Calculations on a N substitutional on O (site 1 of 4) in ordered Mg₀.₂₅Zn₀.₇₅O (Cm, monoclinic) (-2.4% biaxial strain in the (112̄0) plane, 1/16 doping) with r2SCAN+D3(BJ)-ATM (remark: doubtful: it includes the strain energy of another functional's geometry) yield a substitution energy of 5.8 eV. Calculations on a sheet of BiSbTe3 (R3m) (1 layer) with DFT (LDA) yield a VBM depth below vacuum of 5.3 eV.